According to r²SCAN, an unsupported 1.05-nm-thick nanosheet with (110) faces, made of AlRh [Pm-3m] (5-monolayer film, J ∥ [001], 300 K) (remark: not checked against measurements) has a width-normalised ballistic conductance for a chemical potential shift of -0.2 eV of 9.21 G₀/nm, a width-normalised ballistic conductance for a chemical potential shift of -0.1 eV of 9.06 G₀/nm, a width-normalised ballistic conductance for a chemical potential shift of +0.1 eV of 9.11 G₀/nm and a width-normalised ballistic conductance for a chemical potential shift of +0.2 eV of 9.13 G₀/nm.